Computed values

DFT (LDA) predicts that antifluorite sodium oxide has a theoretical band gap of 2.18 eV.
DFT-PBEsol gives CaMg₂Sb₂ [P-3m1] (remark: without LO-TO splitting) a highest Γ-point phonon frequency of 244 cm^-1.